Simulation summary

crystal & space group & functional & result \\
\hline
orthorhombic CsNdHgSe$_3$ & Cmcm & r²SCAN+rVV10 shifted to the HSE06 gap & index of refraction for a-polarized light (589 nm) 2.70; refractive index n$_b$ at 589 nm 2.53; n (E ∥ c, λ = 589 nm) 2.78 \\
triclinic Tl$_2$CrUCl$_8$ & P$\bar{1}$ & r²SCAN+U+rVV10 shifted to the HSE06 gap & real part of the refractive index at 589 nm with the electric field 29° off the a axis 1.85; principal refractive index at 589 nm (43° from b) 1.94; n at 589 nm along the indicatrix axis 9° from the crystallographic c axis 2.05 \\
monoclinic Tl$_2$Co$_3$Cl$_8$ & C2/m & r²SCAN+U+rVV10 shifted to the HSE06 gap & refractive index n$_b$ at 589 nm 1.92; n (E ∥ c, λ = 589 nm) 1.93; n(589 nm) for E ⊥ bc 1.99 \\
monoclinic Rb$_4$Au$_2$IBr & P2/m & r²SCAN+rVV10 shifted to the HSE06 gap & refractive index at 589 nm normal to the ab plane 1.97; refractive index n$_b$ at 589 nm 2.00; index of refraction for a-polarized light (589 nm) 2.00 \\